First-principles data

monoclinic AuF3 (C2/m)
functional: r2SCAN+D3(BJ)
⟨d_NN⟩ (Au site, 6-fold coordination): 2.271 Å

Ba4PtAu (C2/m)
functional: r2SCAN
⟨d_NN⟩ (Au site, 6-fold coordination): 3.257 Å

monoclinic Ca2Ag2Ni7Au (Pm)
functional: r2SCAN
⟨d_NN⟩ (Au site, 6-fold coordination): 2.570 Å

monoclinic In3Au2Sb5 (C2/m)
functional: r2SCAN
⟨d_NN⟩ (Au site, 6-fold coordination): 2.841 Å